We ran r2SCAN+rVV10 on a shorted capacitor of wurtzite Al0.67Sc0.33N (0001) on Mo(110) and under Ru(0001) (8 cation planes thick, ordered alloy with zigzag chains of the rarer cation, bcc Mo and hcp Ru strained to fit the film, abrupt single-domain model, polarized away from the top interface, planes counted from the interface that the polarization points away from) (remark: not checked against measurements) and found that its local cation–anion polar displacement normal to the interface at cation plane 7 is 0.50 Å and its local cation–anion polar displacement normal to the interface at cation plane 8 is 0.53 Å.
We ran hybrid DFT (HSE06) on interstitial W in zinc-blende GaAs (space group F-43m) (charge +1, spin 1/2, about C3v symmetry) and found that its total net spin on arsenic atoms is 0.21 electrons, its total net spin on gallium atoms is 0.06 electrons and its total net spin on tungsten atoms is 0.73 electrons.
When initially bare tetragonal SrTiO3(001), TiO2-ended, after replacing 5.0 O per nm² by 2 Br each (1.21 nm² cell) is calculated with r2SCAN+rVV10 (remark: a rebuilt layer, which a real surface needn't reach), the number of back bonds broken in the simulation cell is 8.
When the 8-formula-unit SrTiO3 perovskite supercell with 4 Ba substituted for Sr (one quasi-random cell, (110) film clamped to the lattice of SrRuO3, space group Ama2) is calculated with r2SCAN+rVV10 (remark: not checked against measurements; functionals give different space groups; for one orientation of the dopants), the average bond length dav of Sr is 2.752 Å, the length of the shortest bond to any strontium atom is 2.687 Å, the effective number of neighbours coordinating strontium is 11.8, the maximum atomic displacement of Sr relative to its ideal position is 0.10 Å, the average bond length dav of Ba is 2.801 Å and the length of the shortest bond to any barium atom is 2.747 Å.
We ran RPBE on C on S's site in 2H-WS2 (space group P63/mmc) (2H polytype, at the measured lattice, charge -1, C3v symmetry, local vibrational mode: the highest of 2, 2-fold degenerate) and found that its harmonic wavenumber is 623 1/cm.
When the metal with the most spin at an O vacancy holding one H (charge 0; with one electron trapped on metals) in amorphous multicomponent oxide with In, Ga and Zn cations in a mole ratio of 2:3:1 is calculated with HSE06 on r2SCAN geometries (remark: not checked against measurements; a learned potential made the glass; this method's Ga and In couplings were 30 to 70% too small in two measured radicals; the isotropic part lacks core polarization; such forms are almost never the stable ones; some sites may ionize in a larger cell; some sites have a separate and much higher structure than the next lower charge's), the isotropic ⁶⁹Ga hyperfine coupling, mean over 13 sites where that is Ga is 2133 MHz, the minimum ⁶⁹Ga A_iso over 13 sites where that is Ga is 860 MHz, the highest isotropic hyperfine constant a_iso for ⁶⁹Ga of 13 sites where that is Ga is 3479 MHz and the 1σ spread of ⁶⁹Ga A_iso over 13 sites where that metal is Ga is 965 MHz.
We ran harmonic transition-state theory on rev-vdW-DF2 on the reaction Al(CH3)3* → Al(CH3)2* + CH3* on Al-terminated γ-TiAl(110) precovered with 8.8 CH3 per nm² (1.37 nm² cell) (remark: this method missed its lab check on clean surfaces' barriers; the surface itself rearranges; an adsorbed state may be short-lived; it may split as it lands; the layer has a lower arrangement that the search missed; the saddle has no imaginary mode on a rigid slab; the layer rearranges into a higher form than its reference, and a lower one may exist; the search may have missed a lower arrangement of the layer; may include a further rebuilding of the surface; the layer is metastable; may be too fast, as any rise to the separated fragments isn't counted) and found that its log10(kf/s⁻¹) at 200 °C is -11.9, its log10(kf/s⁻¹) at 300 °C is -8.2 and its log10(kf/s⁻¹) at 400 °C is -5.7.
When interstitial O in amorphous In-Zn oxide (In:Zn = 2:1) is calculated with HSE06 (relaxed in HSE06) (remark: a learned potential made the glass; not checked against measurements; it may sooner change its charge at most sites; a lower hop is often missed), the standard deviation over sites of the lowest single-hop barrier (charge -2, the spare oxide ion moves on) is 0.33 eV and the standard deviation over sites of the lowest single-hop barrier (charge 0, the O-O bond passes to another pair of O) is 0.30 eV.
When one impact of a neutral 25 eV Ar atom on low-quartz SiO2(0001) with 2.8 HCl per nm² in addition to 9.7 geminal silanols per nm² (incident along the normal, on a line that passes 1.88 Å from Cl 2.1 Å above the top and 0.48 Å from H 0.6 Å above the top, slab at 0 K) is calculated with r2SCAN molecular dynamics (remark: not checked against measurements; one trajectory, not a mean), the number of ruptured slab bonds left unhealed between the remaining atoms after relaxation is 0.00 and the count of newly formed bonds among the remaining slab atoms after relaxation is 0.00.
We ran r2SCAN with half a core hole on an O atom (neighbours Ga at 1.83 Å (which has 4 O), Ga at 1.95 Å (5 O), Zn at 2.07 Å (4 O)) in amorphous oxide of Ga and Zn in the atomic ratio 5:1 (defect-free, quenched sample 3, 1 eV broadening, energy scale calibrated to ZnO's measured peak) (remark: not checked against measurements; a learned potential made the glass) and found that its absolute height of the 1st of 3 peaks in the oxygen K-edge absorption spectrum is 1.12 Mb, its O K-edge absorption cross section at the 2nd of 3 peaks is 1.07 Mb and its O K-edge XAS peak height (absolute cross section, 3rd of 3 peaks) is 0.86 Mb.
We ran r2SCAN+rVV10//rev-vdW-DF2 on the reaction Al(CH3)(Cp)* → Al(Cp)* + CH3* on Al/Cu-terminated θ-CuAl2(101) (remark: this method puts whole depositions too far uphill) and found that its reaction energy with each species adsorbed separately is -0.11 eV.
We ran LAK ΔSCF on r2SCAN geometries on an O atom (bonded to 1 H at 0.99 Å and 3 Hf at 2.23 to 2.66 Å; bonded to the added H; 2.8 Å into the amorphous HfO2 from the electrode's outer plane) at H on O's site (1.9 Å into the amorphous HfO2 from the electrode's outer plane) in a stack of amorphous HfO2 between Pt(111) electrodes (remark: atoms' shifts narrowly missed their lab check; one small model of the interface; the stack has a lower, rebuilt form; includes a wider rearrangement of the stack; atoms move off their sites; the oxide's binding energies are probably too high) and found that its O 1s BE (vs. EF, calibrated to one measured line) is 530.69 eV.